a-InGaZnO4 (low density, 5.53 g/cc), In atom (bonded to 6 O at 2.05 to 2.46 Å), defect-free, melt-quenched sample 6 / r2SCAN with semicore states (remark: such values missed their lab check, which had only other elements; a learned potential made the glass) / QCC C_Q for In-115: 187 MHz
surface of dried amorphous SiO2, with exposed Si atoms under strain and 1.4 free OH per square nanometre, surface O atom (bonded to Si, and to Si of the adsorbate; 0.8 Å below the adsorbate-free surface's top heavy atom) beside reacted Si2Cl6 (split into Cl5Si2 (on O) and Cl (on Si)), adsorbate coverage of 0.69 per nm² / r2SCAN+rVV10 (remark: one small patch, and a learned potential made the glass; the surface is metastable, as it has a lower form; other products may be lower) / r(O-Si): 1.63 Å / surface–adsorbate O–Si bond length: 1.61 Å